formula & symmetry & theory & colour CIELAB (L*) & colour CIELAB (a*) & colour CIELAB (b*) & colour CIELAB (C*) \\
\hline
YTe₂ & No. 12 & r²SCAN+rVV10 & 67 & 1 & 0.00 & 1 \\
Sc₄Al₃Ge & No. 25 & r²SCAN & 72 & 2 & 1 & 2 \\
CoRuP₄ & No. 10 & r²SCAN & 72 & 0.00 & -2 & 2 \\
Zr₄BiSbAs₂ & No. 187 & r²SCAN & 74 & 1 & -2 & 2 \\
TaSe3 & Pmmn & r²SCAN+rVV10 & 65 & 1 & -1 & 1 \\
AcTl₃ & No. 221 & r²SCAN & 88 & 2 & 1 & 2 \\
W₂RhPt₆ & No. 12 & r²SCAN & 84 & 1 & 1 & 1 \\
ScHfCo₂Al₄ & No. 38 & r²SCAN & 78 & -1 & 0.00 & 1 \\
NiSnSe & No. 29 & r²SCAN & 80 & 1 & 2 & 3 \\
Pt2CuZn4 & P21/c & r²SCAN & 81 & 1 & 6 & 6 \\
YbCd & No. 221 & r²SCAN & 75 & 3 & 0.00 & 3 \\
La₃Mg₂Al₇ & No. 166 & r²SCAN & 84 & -2 & 2 & 3 \\
Co₆AlGe & No. 123 & r²SCAN & 82 & 1 & 13 & 13 \\
SrPdAl₄ & No. 63 & r²SCAN & 83 & 2 & 0.00 & 2 \\
Nb₅Rh₆Pd & No. 71 & r²SCAN & 83 & 0.00 & 1 & 1 \\
Pt (platinum) & No. 194 & r²SCAN & 90 & 1 & 5 & 5 \\